At the r2SCAN level, Sn-site Ir in chalcopyrite zinc tin arsenide (10% Ir-doped) shows a cell parameter a of 5.835 angstrom, a unit-cell parameter c of 11.71 angstrom, a ⟨d⟩ from the doped site to its 4 NNs of 2.375 angstrom and a change in average atomic volume of -1.415 %.
According to HSE06, a neutral Ta vacancy in Zr3TaSi2 (Fmm2) (36-atom cell) has a density of electronic states g(E) within roughly 0.4 eV on either side of the Fermi level of 0.414 states/eV per atom.
At the PBEsol+U level, the (001) surface of strontium metavanadate (SrV2O6) (No. 15) (slab thickness = 5.6 Å) shows an E_vac − E_VBM of 7.71 eV.
At the r2SCAN level, a neutral Rb interstitial in hcp Rb (P63/mmc) (36-atom cell, from the pure elements) shows a defect formation enthalpy ΔH_f of 0.60 eV.
At the WC level, Pb-site Al (6-fold site) in lead(II) sulfide (PbS) (No. 11) (1 out of 16) shows a computed largest gap near E_F of 0.787 eV and a computed occupied-unoccupied gap of 0.000 eV. Measurements on PbS (phase not stated) find a band gap of 0.4 eV (298 K, depends on assumed effective masses, p-n junction measurements).
According to PET-OMat-S (machine-learned potential), AgVZr (No. 129) has a c44 of 26.99 GPa, a Poisson's ratio from the Hill-averaged bulk and shear moduli of 0.380, a speed of sound (longitudinal, polycrystalline) of 4.197 km s⁻¹, an aggregate shear-wave velocity V_S of 1.848 km s⁻¹ and an elastic-constant Debye temperature T_D of 236.5 K.
According to PBEsol, Zn2Pd5Si (No. 55) has a heat of formation of -0.62 eV per atom.
According to r2SCAN, a neutral I monovacancy (site 2 of 2) in AuRb4I2Cl (No. 10) (supercell of 32 atoms) has a M_tot per cell of 1 Bohr magnetons and a largest single-site spin moment (m_max) of 0.021 Bohr magnetons.
At the PBEsol level, a (110) thin film of GaV2 (≈11 Å thick, Ga → Al substitution at the outermost Ga sites) shows a density of electronic states g(E) within roughly 0.2 eV on either side of the Fermi level of 1.149 states/eV per atom, a spin polarization near the Fermi level of -7.35 % and a largest single-site spin moment (m_max) of 0.813 Bohr magnetons.
According to r2SCAN, InCuPd2 (No. 139) has a cell parameter a of 4.095 angstrom and a unit-cell parameter c of 7.263 angstrom.
According to r2SCAN, bcc chromium metal (311) (slab thickness = 3.8 Å) (remark: doubtful) has a vacuum work function of 3.76 eV. Measurements on Cr (Im-3m) find a work function of 4.37 eV (300 K, photoelectric threshold).
At the r2SCAN level, the (100) surface of YTi2Ga2 (I4/mmm) (6.0 Å film) shows a density of electronic states g(E) within roughly 0.2 eV on either side of the Fermi level of 0.838 states/eV per atom, a spin polarization near the Fermi level of 22.22 % and a largest single-site spin moment (m_max) of 1.461 Bohr magnetons.